Calculated properties

At the r²SCAN+rVV10 level, rhombohedral AlInS$_{3}$ in #161 shows a hole mass (harmonic mean over directions) of 0.680 m_e, a shear modulus (Hill average) of 42.09 GPa, a Young's modulus (Hill average) of 109.8 GPa, a highest zone-centre vibration of the computed cell of 376.2 cm⁻¹, an energy of mixing from Al2S3 and In2S3 in the R-3c structure of 26.58 meV/atom and a Poisson's ratio (Hill average) of 0.304. According to DFT-LDA, rhombohedral ordered Na$_{0.5}$Li$_{0.5}$Ta$_{0.5}$Nb$_{0.5}$O$_{3}$ in #146 has a lattice constant a of 5.269 Å, a lattice constant c of 13.65 Å, a density of 6.069 g/cm³, a mean distance to the nearest neighbour of 1.958 Å, a mean distance from Nb to its 6 nearest neighbours of 1.977 Å and a mean distance from Ta to its 6 nearest neighbours of 1.976 Å. At the GGA-PBEsol level, a wurtzite InAs(11-20) slab (t$_{film}$ = 8.6 Å) shows a surface energy of 0.47 J/m². Experimentally, InAs (F-43m) has a surface energy of 0.43 J/m² (single crystal, (110) face, indentation). According to GGA-PBE, a tetragonal NiAg$_{2}$Al$_{3}$(110) slab in #123 (t$_{film}$ = 8.4 Å) has a surface energy of 0.98 J/m². At the GGA-PBE level, a neutral silicon antisite on the tin site in orthorhombic ordered SnGe$_{0.5}$Si$_{1.5}$N$_{4}$ in #44 (supercell of 28 atoms) shows a mean outward shift of the defect site's first shell of neighbours of -0.172 Å and a largest shift of a host atom of 0.185 Å. At the PBE+D3(BJ) level, a sheet of CaCdI4 in P2/m (2 layers) shows a cleavage energy of 0.21 J/m². At the GGA-PBE level, germanium incorporated on the silicon sublattice in tetragonal La$_{2}$FeCoSi$_{2}$ in #115 (substituted fraction x = 1/8) shows a substitution energy of 0.29 eV. According to PBE+D3, a neutral zinc antisite on the tellurium site in rhombohedral ordered ZnS$_{0.5}$Te$_{0.5}$ in #160 (supercell of 28 atoms) (remark: doubtful) has a computed widest gap near the Fermi level of 0.619 eV. In the lab, undoped ZnS0.5Te0.5 (alloy) shows a band gap of 2.36 eV. At the PBE+D3(BJ) level, a sheet of Al2TeSe in R3m (2 layers) shows a mean electron effective mass of 0.43 electron masses. At the GGA-PBEsol level, a neutral oxygen vacancy defect (site 4 of 4) in monoclinic Zn$_{3}$Ta$_{2}$O$_{8}$ in #15 (26-atom cell, chemical potentials of the pure elements) shows a formation energy of 5.10 eV. At the MEAM (force field) level, Fe3CoNi3 in Imm2 shows a bulk modulus of 184 GPa. At the GGA-PBEsol level, the (010) surface of VMnB2 in Amm2 (9.0 Å film) (remark: doubtful) shows a density of states within about 0.2 eV of the Fermi level of 0.948 states/eV per atom and a largest spin moment on one atom of 0.941 μB. According to DFT-LDA, orthorhombic Nb$_{3}$V$_{2}$CN$_{4}$ in #38 (remark: doubtful) has a density of states within about 0.4 eV of the Fermi level of 0.373 states/eV per atom. At the GGA-PBEsol level, monoclinic CaBrCl in #10 shows a formation energy of -2.31 eV per atom. According to WC, the (110) surface of beta-Sn in I41/amd (6.3 Å film) (remark: doubtful) has a density of states within about 0.2 eV of the Fermi level of 0.968 states/eV per atom. At the GGA-PBEsol level, indium incorporated on the silicon sublattice in tetragonal ScVSi$_{2}$S$_{2}$ in #99 (substituted fraction x = 1/8) shows a lattice constant a of 3.464 Å, a lattice constant c of 7.692 Å, a mean distance from the doped site to its 8 nearest neighbours of 2.698 Å and a change in volume per atom of 3.261 %.